LiMg2Pd (space group Fm-3m), (311) surface plane
functional: r2SCAN
work function: 3.14 eV

PbCdI4 (space group I41/a)
functional: r²SCAN+rVV10
volume: 38.9 Å³/atom

Li3Zn2Be2Al3S10 (space group Pna21)
functional: r2SCAN
net magnetic moment: 0.00 μB/atom

Ba8SnO6 (space group Amm2), (111) surface plane
functional: r2SCAN
remark: perhaps lowered by a distortion
surface energy: 0.40 J/m2

Cs3Na2Ti8O18 (space group Cm)
functional: r2SCAN
largest atomic moment: 0.22 μB
magnetisation: 0.03 T
size of the spin polarisation at Fermi level: 97 %
lead of parallel spins over the best other order: 7 meV per magnetic atom

BaMg2Pd (space group Cmcm), (041) surface
functional: r2SCAN
surface energy: 0.62 J/m2

orthorhombic ZnSiN2 (space group Pna21)
functional: HSE06
calculated least direct gap: 5.17 eV

Ti2Os4AlSb (space group P4/mmm)
functional: r2SCAN
net magnetic moment: 0.00 μB/atom